DFT results

1. Si(110)-H surface (one H on each top Si atom) at an adsorbed HCl coverage of 0.8 per nm², removal of one surface atom as SiCl(g), periodic surface cell, 1.25 nm² in area: HSE06//r2SCAN+rVV10 (remark: not checked against measurements; a rebuilt layer, which a real surface needn't reach; an upper bound) removal energy (at the easiest site found, with any ligands taken from the surface) 5.47 eV